Computed values

With r²SCAN+rVV10 with PBEsol's Born charges and ε∞, we obtain for perovskite samarium scandate a static dielectric constant κ (at 0 K) of 24. Calculations on CH3C(O)CHCHCHCH(ads) → CH2C(O)CHCHCHCH(ads) + H(ads) on the Ir(211) surface with rev-vdW-DF2 (remark: this method missed its lab check) yield an E_TS − E_IS, with the adsorbed reactant as initial state of 0.45 eV. With rev-vdW-DF2, we obtain for the elementary step CH2C(O)CHC(C)O* + * → CC(O)CHCO* + CH2* on Co(0001) (remark: not checked against measurements) a surface reaction energy ΔE, each adsorbate in its own cell of 0.73 eV. Calculations on the reaction N-H* + HfCp(OMe)3 → N-Hf(C5H5)(OMe)2* + MeOH (HfCp(OMe)3 = (cyclopentadienyl)trimethoxohafnium) on amorphous Si3N4 with 4.3 NH2 and 4.3 NH per nm² (1.16 nm² cell) with r²SCAN+rVV10 (remark: not checked against measurements; its edge-sharing tetrahedra may be unusually reactive; one patch of a glass that a learned potential made; the slab has a lower form) yield a reaction energy before product desorption, relative to the separated reactants of -0.62 eV, a ΔE_rxn (separated reactants → separated products) of -0.13 eV and a byproduct desorption energy, E_des of 0.50 eV. Calculations on a Zn atom (bonded to 4 O at 1.89 to 2.01 Å) (the lower in coupling of 2 such) in a-InGaZnO4 (defect-free, melt-quenched sample 6) with LAK on r²SCAN geometries (remark: such values missed their lab check; a learned potential made the glass) yield a QCC C_Q for Zn-67 of -21.8 MHz. Calculations on the reaction B(SiH3)3(g) + e⁻ → B(SiH3)2⁺(g) + SiH3(g) + 2e⁻ with CCSD(T)//ωB97X-D3(BJ) (remark: not checked against measurements) yield a thermodynamic threshold energy at 0 K of 10.69 eV. Calculations on the product complex of the gas-phase silylation Cu(P(CH3)3)(acac) + SiH4 → Cu(P(CH3)3)(SiH3) + Hacac (singlet; Hacac: acetylacetone (enol), acac: acetylacetonate) with ωB97X-D3(BJ) yield a r(H–O) for the bond made in the reaction of 1.00 Å and a Mayer bond order of the new H–O bond made by the reaction of 0.86. With RPBE//rev-vdW-DF2, we obtain for Co(CH2CHCH2) adsorbed on Si-terminated CoSi2(111) (remark: the same calculation in rev-vdW-DF2 missed its lab check) a formation energy (reference species: Co(s), CH4(g), H2(g)) of 2.45 eV. Calculations on a hydroxyl's O at an O vacancy holding two H (charge +2) in amorphous In-Ga-Zn oxide (In:Ga:Zn = 4:1:1) with HSE06 ΔSCF on r²SCAN geometries (remark: a learned potential made the glass; some sites include a lasting rearrangement of the glass) yield a 1-sigma scatter of the oxygen 1s core-electron binding energy shift (ΔCEBE) across 4 sites of 0.25 eV. Calculations on the reaction O-H* + Mo(NtBu)2(NMe2)2 → O-Mo(NtBu)(NHtBu)(NMe2)2* (Mo(NtBu)2(NMe2)2 = bis(tert-butylimido)bis(dimethylamido)molybdenum) on methylated amorphous SiO2 as a model for SiOCH, with 2.8 Si–CH3 nm⁻² and 1.4 OH nm⁻² (in-plane cell area 1.45 nm², pressure of the gas 10 Pa) with transition-state theory on HSE06-D3(BJ)//r²SCAN+rVV10 (remark: r2SCAN+rVV10 missed its lab check on sticking probabilities; one patch of a glass that a learned potential made; the product can fall back, so it assumes a further step that takes 1 s; the slab may have a lower form; with estimated vibrations) yield a lg(r_net / s⁻¹) per site, competing pathways excluded, T = 150 °C of -2.1, a lg(r_net / s⁻¹) per site, competing pathways excluded, T = 250 °C of -5.1, a lg(r_net / s⁻¹) per site, competing pathways excluded, T = 350 °C of -7.1 and a lg(r_net / s⁻¹) per site, competing pathways excluded, T = 450 °C of -8.5. With r²SCAN, we obtain for Al substituting for Ti at the (113) twin boundary in C54 TiSi2 (one solute atom per 0.72 nm², with a the shortest axis and c the longest) (remark: not checked against measurements) a minimum segregation energy over all sites, relative to a substitutional site in bulk TiSi2 (negative if bound) of -1.39 eV. Calculations on the reaction O-H* + MoO2Br2 → O-MoOBr2(OH)* on a-Ta2O5 slab with 4.7 surface OH per nm² (in-plane cell area 1.27 nm², pressure of the gas 10 Pa) with transition-state theory on optB88-vdW//r²SCAN+rVV10 (remark: r2SCAN+rVV10 missed its lab check on sticking probabilities; a higher saddle may lie on the way; includes a surface proton's move; one patch of a glass that a learned potential made; other bonds change too; the product can fall back, so it assumes a further step that takes 1 s; the slab has a lower form; with estimated vibrations) yield a lg(r_net / s⁻¹) per site, competing pathways excluded, T = 150 °C of 0.4, a lg(r_net / s⁻¹) per site, competing pathways excluded, T = 250 °C of -0.8, a lg(r_net / s⁻¹) per site, competing pathways excluded, T = 350 °C of -2.9 and a lg(r_net / s⁻¹) per site, competing pathways excluded, T = 450 °C of -4.5. Calculations on the Zr–Zr pair (neutral atoms, isolated) (lowest electronic state found, unrestricted calculation) with scalar-relativistic r²SCAN yield an expectation value of S² at a separation of 1.4 Å of 1.01, an expectation value of S² at a separation of 1.5 Å of 1.01, an expectation value of S² at a separation of 1.6 Å of 1.01, an expectation value of S² at a separation of 1.8 Å of 1.01, an expectation value of S² at a separation of 2 Å of 2.01 and an expectation value of S² at a separation of 2.2 Å of 2.01. Calculations on the reaction Al(CH3)3* + MoCl4* → Al(CH3)3Cl* + MoCl3* on Mo(110) with r²SCAN+rVV10//rev-vdW-DF2 (remark: this method puts whole depositions too far uphill; a pose with a barely broken bond is lower) yield a surface reaction energy ΔE, each adsorbate in its own cell of 1.61 eV. With r²SCAN-D4//ωB97X-D3(BJ), we obtain for gaseous Ru(OH)4⁻ (quartet, anion of: tetrahydroxoruthenium) (remark: the doublet is spin-contaminated, so the true gap may differ much) an electronic energy of the doublet relative to the quartet of 0.58 eV. With r²SCAN+rVV10, we obtain for initially bare AlN(10-10), after adsorbing 19.4 H per nm² (0.93 nm² cell) (remark: a rebuilt layer, which a real surface needn't reach) a Q_Bader (mean, before modification) of surface Al that ends up bonded to 1 added H of 2.43 e, a q_Al from Bader analysis, averaged over surface Al with 1 bonded added H, after modification of 2.45 e, an initial mean bond distance to back-bonded N neighbors, intact bonds, for surface Al that takes up 1 added H of 1.810 Å and a ⟨d(Al–N)⟩ of the intact back bonds after modification for surface Al bonded to 1 of the added H atoms of 1.897 Å.